Computed values

| Compound | Symmetry | Theory | Calculated minimum direct band gap [eV] | experiment |
|---|---|---|---|---|
| Sb5O7I | P21/c | r2SCAN0 | 4.70 | optical gap = 3.3 eV (2MC, single crystal, 298 K, optical absorption edge) |